DFT results

## SiO2(101) (α-cristobalite, 4.9 single silanols/nm²), band of the Hf-O stretch of OH bonded to Hf (the 3rd highest in wavenumber of 3 such; one mode per cell) at the reacting site after the step O-Hf(C5H5)(OH)2* + H2O → O-Hf(OH)3* + CpH (earlier: HfCp(NMe2)3 binds at O-H and loses NMe2 as HNMe2, then H2O replaces the grafted group's NMe2 with OH, releasing HNMe2 (twice)), lateral cell size 1.6 nm²
PBEsol results
remark: such values missed their lab check in r2SCAN+rVV10; the product may have lower forms; less sure, as it couples to atoms that were held
harmonic vibrational wavenumber ν̃: 569 1/cm

## OH-covered monoclinic HfO2(-111) (2.3 terminal OH nm⁻², 2.3 bridging OH nm⁻²), band of the bend of OH bonded to Hf (one mode per cell) at the reacting site before the step O-H* + MoF6 → O-MoF5* + HF, lateral cell size 1.3 nm²
PBEsol results
remark: such values missed their lab check in r2SCAN+rVV10; other bonds also changed, which the equation doesn't show
harmonic vibrational wavenumber ν̃: 686 1/cm